Calculated properties

Formula & Space group & System & Functional & Remark & Result \\
\hline
cubic CaIr2 & No. 227 & on the lattice of SrIr2 & r2SCAN & - & lowest Γ-point phonon frequency excluding acoustic modes (imaginary reported as negative) -34.70 cm-1 \\
InGaSe2 & - & two-dimensional (2D) nanosheet, +3.2% uniaxial strain along a shortest lattice vector & HSE03 & doubtful & IP 6.20 eV \\
monoclinic Li6Hf2Se7 & No. 15 & - & PBE & - & effective mass of electrons 1.25 m_0 \\
orthorhombic In2AlAs3 & No. 44 & - & PET-MAD-S 1.6 (machine-learned potential) & - & volume per atom 26.4 Å³/atom \\
monoclinic GaAlAs2 & No. 8 & -1.6% biaxial strain in the (100) plane & PBEsol & - & longest Al–neighbour distance in the first coordination sphere 2.463 angstrom; lattice strain Δd/d_0 of the (100) planes 0.763 % \\
pyrite-type palladium diselenide & - & -2.4% uniaxial strain along [110] & PET-OMAD-S (machine-learned potential) & - & energy difference ΔE with respect to the unstrained lattice 1.944 meV atom⁻¹; uniaxial stress σ (positive in tension) -1.433 GPa \\
monoclinic GaAlO3 & C2/m & +1.6% uniaxial strain along [100] & PBEsol & - & energy difference ΔE with respect to the unstrained lattice 1.305 meV atom⁻¹; uniaxial stress σ (positive in tension) 2.566 GPa \\
monoclinic MgSiO3 (magnesium metasilicate) & No. 8 & - & r2SCAN & - & d_avg (Mg site to first-shell neighbours) 1.935 angstrom \\